Calculated properties

With SevenNet-l3i5 (machine-learned potential), we obtain for Ni4Co in #87 a C44 of 139.3 GPa, a maximum zone-centre phonon frequency ω_max of the modelled cell of 284.1 cm^-1, a νH of 0.309, a polycrystalline longitudinal sound velocity of 6.240 km s⁻¹, a vt (polycrystal) of 3.279 km s⁻¹ and a θD from elastic constants of 493.5 K.

With PET-MAD-S 1.6 (machine-learned potential), we obtain for Ge2NbSiC2Sn2 in #156 (1 + 1 superlattice) a C44 of 31.72 GPa.

Calculations on PbGeC2 in #186 with PET-OMat-S (machine-learned potential) yield a C44 of 69.91 GPa and a maximum zone-centre phonon frequency ω_max of the modelled cell of 722.8 cm^-1.

With MACE-MPA-0 (machine-learned potential), we obtain for MnNi3Zn4 in #123 a C44 of 108.0 GPa, a maximum zone-centre phonon frequency ω_max of the modelled cell of 236.0 cm^-1, a νH of 0.314, a polycrystalline longitudinal sound velocity of 5.000 km s⁻¹, a vt (polycrystal) of 2.606 km s⁻¹ and a θD from elastic constants of 374.6 K.

Calculations on HgZnSTe in #156 with SevenNet-0 (machine-learned potential) yield a C44 of 11.49 GPa and a maximum zone-centre phonon frequency ω_max of the modelled cell of 239.3 cm^-1.

Calculations on SrCaCo2O4 in #123 (1 + 1 superlattice) with rigid-ion Morse (force field) (remark: doubtful: it relaxed to a cell whose proportions differ from the given one's by over 8%) yield a C44 of 15.15 GPa.